Calculated properties

r²SCAN+rVV10 run on AgB₂AsO₆ in C2/c, No. 15 finished: nearest neighbours (B–O) = 1.37 Å, nearest neighbours (As–O) = 1.65 Å, nearest neighbours (Ag–O) = 2.25 Å
r²SCAN run on SrMg3Pd2 in P6/mmm finished: mean Bader charge (Sr) = 1.34 e, mean Bader charge (Mg) = 1.30 e, mean Bader charge (Pd) = -2.62 e